| crystal | case | method | remark | Hf 4f7/2 core ionization energy (relative to the vacuum level of the surface with no adsorbate, calibrated using one experimental peak) [eV] |
|---|---|---|---|---|
| (101) surface of α-cristobalite SiO2 with a single-silanol density of 4.9 nm⁻² | Hf atom (in C9H23HfN3; bonded to 3 N, and to 2 O of the surface) of the adsorbed product of the step O-Hf(NEtMe)3* + H → O-Hf(NEtMe)2(NMeCHMe)* + H2 (earlier: Hf(NEtMe)4 binds at O-H and loses NEtMe as HNEtMe), surface concentration Γ = 0.61 nm⁻² | PBEsol ΔSCF on r2SCAN+rVV10 geometries | its lab check passed, but had no case like this; its calibration, in a metal, may not carry over; the product may have lower forms; less sure for a transition metal in a compound | 20.34 |
| hydroxylated (-111) surface of monoclinic HfO2 with 2.3 terminal and 2.3 bridging OH groups per nm² | Hf atom (bonded to 4 N, and to 2 O of the surface) of intact adsorbed Hf(NMe2)4, surface concentration Γ = 0.76 nm⁻² | r2SCAN ΔSCF on r2SCAN+rVV10 geometries | its lab check passed, but had no case like this; its calibration, in a metal, may not carry over; at best metastable, as a reacted form is lower; less sure for a transition metal in a compound | 20.94 |